Calculations on TiNbSi2 (R-3m, #166) with DFT (PBEsol) yield a lowest zone-center optical phonon frequency (negative if imaginary) of 195.5 cm⁻¹. Calculations on WMo3S7Se (P3m1) with PBE+D3(BJ) yield an a-axis length of 3.165 angstrom, a lattice parameter c of 24.34 angstrom, a density ρ of 6.098 g/cm³ and a ⟨dNN⟩ of 2.412 angstrom. Calculations on MnNi3O4 (P2/m, #10) (+1% biaxial strain in the (001) plane) with rigid-ion Morse (force field) yield an E(ε) − E(0) of 1.957 meV atom⁻¹ and an average in-plane stress (σxx + σyy)/2 (tensile > 0) of 3.172 GPa. Calculations on Ta2Ti3CN4 (Cm, #8) with DFT (PBEsol) yield a density of states N(E) averaged over approximately EF ± 0.2 eV of 0.583 states/eV per atom. With vdW-DF, we obtain for In2AsP (P-4m2) a heat of formation of 0.13 eV atom⁻¹. Calculations on Pt3Pd2Ni3Si4 (Pm, #6) (+0.5% uniaxial strain along [001]) with MACE-MPA-0 (machine-learned potential) yield a volume of 13.5 Å3/atom. With rVV10, we obtain for TiNbI6 (Fm-3m, #225) (at 1 GPa) a total magnetic moment per atom of 0.00 μB per atom. With AM05, we obtain for BiVAs2Br2 (Pmm2, #25) a density of states N(E) averaged over approximately EF ± 0.4 eV of 0.512 states/eV per atom and a largest local magnetic moment (spin contribution) of 1.973 Bohr magnetons. With SCAN, we obtain for Ga2Al2SbAs3 (P-4m2) a heat of formation of -0.37 eV atom⁻¹. With PET-MAD-S 1.6 (machine-learned potential), we obtain for ZrNb4C2N3 (R-3m, #166) a heat of formation of -1.05 eV atom⁻¹. With DFT (PBE), we obtain for Sr2NbRuO6 (C2/m, #12) a volume of 13.0 Å3/atom. Calculations on PbGe4 (I-4m2, #119) with MACE-MPA-0 (machine-learned potential) yield a VRH shear modulus G of 21.22 GPa, a Young's modulus (Voigt–Reuss–Hill average) of 55.69 GPa, a C11 of 84.20 GPa, a C12 of 24.31 GPa, a C13 of 40.03 GPa and a C33 of 67.33 GPa. With rigid-ion Morse (force field), we obtain for ordered Ge0.5Si0.5O2 (P-421m, #113) (-2.4% biaxial strain in the (100) plane) a volume of 8.6 Å3/atom. With DFT (PBEsol), we obtain for stannite-type copper manganese tin sulfide (+2% biaxial strain in the (110) plane) an a-axis length of 5.426 angstrom, a lattice parameter c of 10.90 angstrom, a density ρ of 4.443 g/cm³, a ⟨dNN⟩ of 2.322 angstrom, a shortest S–neighbor distance in the first coordination shell of 2.288 angstrom and a distance from S to its farthest first-shell neighbor of 2.473 angstrom. In experiments on unstrained Cu2MnSnS4 (tetragonal, I-42m), a = 5.548 Å and the density is 4.38 g/cm³. Calculations on EuRuSi (Pnma, #62) with PBE+U yield a heat of formation of -0.41 eV atom⁻¹. With r²SCAN+rVV10, we obtain for BN (boron nitride) (P-6m2, #187) a lowest zone-center optical phonon frequency (negative if imaginary) of 47.18 cm⁻¹. Calculations on GeSi2N4 (Pm, #6) (+1% uniaxial strain along [100]) with DFT (PBE) (remark: doubtful) yield a mh* (harmonic average over directions) of 1.270 m_0. With DFT (PBEsol), we obtain for Sr2MgWO6 (strontium magnesium tungstate) (I4/m, #87) (+1.6% uniaxial strain along [001]) a strain averaged over the two transverse directions of -0.468 %. With DFT (r2SCAN), we obtain for a two-dimensional (2D) nanosheet of WS2 (tungsten disulfide) (on the lattice of WSe2) a CBM depth below vacuum of 4.70 eV. With DFT (PBE), we obtain for NaAgS (I4/mmm, #139) a theoretical minimum vertical band gap of 2.475 eV. Calculations on TiPtSi (Pnma) (-2.4% biaxial strain in the (100) plane) with MACE-MPA-0 (machine-learned potential) yield an E(ε) − E(0) of 18.23 meV atom⁻¹ and an average in-plane stress (σxx + σyy)/2 (tensile > 0) of -8.134 GPa. Calculations on LiScTe2 (R3m, #160) with DFT (PBEsol) yield a mh* (harmonic average over directions) of 1.076 m_0. Calculations on anatase-type zirconia (+2% biaxial strain in the (001) plane, other dimensions held) with rigid-ion Morse (force field) yield an E(ε) − E(0) of 19.97 meV atom⁻¹ and an average in-plane stress (σxx + σyy)/2 (tensile > 0) of 10.55 GPa. Calculations on Ni4GeSi3 (P21) (-4.5% biaxial strain in the (001) plane) with DFT (PBE) yield a density of states N(E) averaged over approximately EF ± 0.4 eV of 0.270 states/eV per atom, an E(ε) − E(0) of 20.51 meV atom⁻¹ and an average in-plane stress (σxx + σyy)/2 (tensile > 0) of -5.919 GPa.